Computed values

1. IrCu2Al4 (Cmmm), Ag substituting for Cu, 12.5% Ag: HSE06 DOS near EF (about ±0.4 eV) 0.180 states/eV per atom
2. fcc Co, substitutional Sb, site fraction 1/27: r2SCAN DOS near EF (about ±0.4 eV) 0.796 states/eV per atom, spin polarization near the Fermi level -65.69 %, net spin magnetization integrated over the cell 47.18 μ_B, largest atomic spin magnetic moment 1.957 μ_B
3. Sc₄GeSe₃ (I4/mmm, #139), neutral Ge monovacancy, cell size N_atoms = 32: N12 DOS near EF (about ±0.4 eV) 0.545 states/eV per atom
4. Zn₃AgRh₂ (Cmmm, #65), neutral Zn monovacancy (14-fold site), cell size N_atoms = 24: HSE06 DOS near EF (about ±0.4 eV) 0.219 states/eV per atom
5. NiCd3 (Pm-3m): WC DOS near EF (about ±0.4 eV) 0.447 states/eV per atom
6. Al₅Pd (I4/mcm, #140): mBEEF DOS near EF (about ±0.4 eV) 0.252 states/eV per atom
7. Co2Ni2GeSi3 (Pm), neutral Si-on-Ge antisite, 32-atom cell: HSE06 DOS near EF (about ±0.4 eV) 0.197 states/eV per atom
8. RbCuTe3 (C2/c), Cd substituting for Cu, 1 in 6: OFR2 DOS near EF (about ±0.4 eV) 0.373 states/eV per atom
9. Pd₅Y₂Si₂ (P4/mmm, #123), As substitutional on Si, site fraction 1/8: r2SCAN DOS near EF (about ±0.4 eV) 0.303 states/eV per atom
10. Co₃Ir₃Ru (P6₃/m, #176), Pd substitutional on Ru, site fraction 1/4: HSE06 DOS near EF (about ±0.4 eV) 0.428 states/eV per atom, spin polarization near the Fermi level 11.25 %, net spin magnetization integrated over the cell 36.53 μ_B, largest atomic spin magnetic moment 2.295 μ_B
11. Nb₇Ta (I4/mmm, #139), neutral Ta monovacancy, cell size N_atoms = 32: HSE06 DOS near EF (about ±0.4 eV) 1.150 states/eV per atom
12. A15-type V₃Ge, Mo substitutional on vanadium, 8.33% Mo-doped: optPBE-vdW DOS near EF (about ±0.4 eV) 1.217 states/eV per atom
13. Pd₃Sc₃Mg₂ (P6₃/mcm, #193), neutral Pd antisite on the Sc site, cell size N_atoms = 32: r2SCAN+SOC DOS near EF (about ±0.4 eV) 0.652 states/eV per atom
14. Ga₂Mo₂C (P6₃/mmc, #194), Ti substitutional on Mo, site fraction 1/16: HSE12 DOS near EF (about ±0.4 eV) 0.293 states/eV per atom
15. YCo2Si2 (I4/mmm): HSE06 DOS near EF (about ±0.4 eV) 0.243 states/eV per atom
16. RhRuZr₄ (P4/mmm, #123), neutral Zr antisite on the Rh site, cell size N_atoms = 24: r2SCAN+rVV10 DOS near EF (about ±0.4 eV) 0.930 states/eV per atom